formula, space group, case, theory, remark, log10 of the vacancy-to-host-atom ratio at which half of the phosphorus is trapped at 100 °C, log10 of the vacancy-to-host-atom ratio at which half of the phosphorus is trapped at 400 °C, log10 of the vacancy-to-host-atom ratio at which half of the phosphorus is trapped at 800 °C
IrSi, Pnma, P trapped at a vacancy of Si, r2SCAN+rVV10 on rescaled r2SCAN geometries, "not checked against measurements; the lowest interstitial has a host atom off its site, which may take a high barrier to reach; in the undisturbed crystal it would dissolve less, bind to vacancies more strongly and perhaps move faster", -72.0, -39.8, -24.9
cubic Ni, Fm-3m, "vacancy-trapped phosphorus, ferromagnetic", RPBE, not checked against measurements, -45.6, -25.8, -16.7
Mo3Si, Pm-3n, P trapped at a vacancy of Mo, r²SCAN, not checked against measurements, -85.6, -47.7, -30.1
hexagonal TaSi2, P6222, "bound P–vacancy pair, with the vacancy on the Ta site,", r2SCAN+rVV10 on rescaled r2SCAN geometries, not checked against measurements, -41.2, -23.5, -15.3
hexagonal NbSi2, P6222, "bound P–vacancy pair, with the vacancy on the Si site,", PBEsol on rescaled r2SCAN geometries, not checked against measurements, -80.1, -44.8, -28.4
hexagonal WC, P-6m2, "bound P–vacancy pair, with the vacancy on the W site,", r2SCAN+rVV10 on rescaled r2SCAN geometries, "not checked against measurements; the small cell strains the interstitial, raising its energy", -94.9, -52.9, -33.4
Pd, Fm-3m, P trapped at a vacancy, r²SCAN, "not checked against measurements; run without spin, though r2SCAN would give the crystal moments", -14.5, -8.9, -6.3
orthorhombic RhSi, Pnma, "bound P–vacancy pair, with the vacancy on the Rh site,", r²SCAN, "not checked against measurements; the lowest interstitial has a host atom off its site, which may take a high barrier to reach; in the undisturbed crystal it would dissolve less, bind to vacancies more strongly and perhaps move faster", -31.8, -17.7, -11.1